First-principles data

Q: What does r²SCAN give for a (10-10)-oriented V3Cr3Ge2 surface [R32, rhombohedral] (film thickness 5.6 Å) (remark: doubtful)?
A: The net magnetic moment is 0.52 μB per atom.

Q: What does HSE06 give for Y2CoAl4Ge2 [I4/mmm, tetragonal] (remark: doubtful: it includes the strain energy of another functional's geometry)?
A: The formation energy is -0.68 eV per atom.

Q: What does PBEsol give for Sr9LaPd4In2 [P1] (middle pair)?
A: The density of states within about 0.4 eV of the Fermi level is 0.653 states/eV per atom and the interaction energy of the pair (negative for attraction) is 0.035 eV.

Q: What does vdW-DF give for Cd incorporated on the Mg sublattice (next to 4 Mg and 12 Ni) in Mg3YNi8 [R3m, rhombohedral] (1-in-12 replacement)?
A: The density of states within about 0.4 eV of the Fermi level is 0.917 states/eV per atom.

Q: What does HSE06 give for a neutral C vacancy in Sc4CSe3 [Cmmm, orthorhombic] (32-atom simulation cell)?
A: The density of states within about 0.4 eV of the Fermi level is 0.314 states/eV per atom.

Task: estimate the r2SCAN-L result for Hf2PtAu [P21/m, monoclinic].
Answer: density of states within about 0.2 eV of the Fermi level 0.600 states/eV per atom

Q: What does LDA give for a (010)-oriented ordered InP0.5Sb0.5 surface [Cm, monoclinic] (film thickness 4.4 Å) (remark: doubtful: it includes the strain energy of another functional's geometry)?
A: The surface energy is 0.53 J/m².

Q: What does rev-vdW-DF2 give for NbW3S6Se2 [Imm2, orthorhombic] (remark: doubtful)?
A: The density of states within about 0.4 eV of the Fermi level is 0.280 states/eV per atom.

Q: What does HSE06+D3(BJ) give for Sb incorporated on the Te sublattice (site 1 of 3) in Ga4Al4Te3Se5 [P3m1, trigonal] (1-in-9 replacement) (remark: doubtful: a missing or small moment may come from starting with too little spin, or none)?
A: The computed widest gap near the Fermi level is 0.793 eV, the computed gap between filled and empty levels is 0.000 eV, the net spin moment of the cell is 0.000 μB and the largest spin moment on one atom is 0.000 μB.

Q: What does SCAN+rVV10 give for neutral Zn on the Na site in post-perovskite NaZnF3 (30-atom simulation cell)?
A: The net spin moment of the cell is 0.926 μB and the largest spin moment on one atom is 0.357 μB.

Q: What does vdW-DF3-opt2 give for neutral In on the Si site in a sheet of InSiTe3 (30-atom simulation cell)?
A: The work function is 5.49 eV.

Task: estimate the HISS result for Cl incorporated on the O sublattice in AgNCO [Cmcm, orthorhombic] (with 8.33% chlorine) (remark: doubtful).
Answer: net spin moment of the cell 1 μB

Q: What does r2SCAN+D3(BJ)+SOC give for In substituting for Mo in TaWMo2Se8 [Imm2] (1 in 4)?
A: The density of states within about 0.4 eV of the Fermi level is 0.520 states/eV per atom.

Q: What does LDA give for HfNb2TiO8 [Cmm2, orthorhombic]?
A: The density of states within about 0.4 eV of the Fermi level is 0.583 states/eV per atom, the spin polarisation near the Fermi level is 17.83 % and the largest spin moment on one atom is 0.426 μB.

Q: What does rVV10 give for a neutral Ta interstitial in TaNb2MoS8 [Cm, monoclinic] (24-atom simulation cell) (remark: doubtful: the cells may differ in a second way, such as a distortion that only some of them made, so their differences needn't come from the stated change)?
A: The density of states within about 0.4 eV of the Fermi level is 0.449 states/eV per atom.

Q: What does PBEsol give for Hf8AlGa3N4 [R-3m, rhombohedral]?
A: The formation energy is -1.21 eV per atom.